Calculated properties

Task: estimate the PBEsol on HSE06 geometries result for the Te_As-V_Ga complex in GaAs (charge -1, spin 1/2, about Cs symmetry, nucleus: As with 3 Ga at 2.42 to 2.45 Å, 3.68 Å from the atom with the most spin, mean of 2 alike) (remark: sensitive to the k-mesh).
Answer: ⁷⁵As nuclear quadrupole coupling constant -49.4 MHz and ∫(ρ↑ − ρ↓) dV over the atom's Voronoi cell 0.049 electrons